Simulation summary

When lithium nickel manganese oxide (Li2NiMnO4) [No. 13] is calculated with derived from harmonic phonons (r²SCAN+U, with PBEsol+U's Born charges), the r2SCAN+U lattice heat capacity per unit volume at 298 K in the harmonic approximation is 3.59 MJ/(m³·K).
When Li3PS4 [No. 160] is calculated with DD-RSH-CAM, the theoretical energy gap is 3.84 eV.